Simulation summary

r2SCAN+D3(BJ)-ATM gives ordered AlAs₀.₆₂₅Sb₀.₃₇₅ (R3m) a calculated smallest direct gap of 1.052 eV.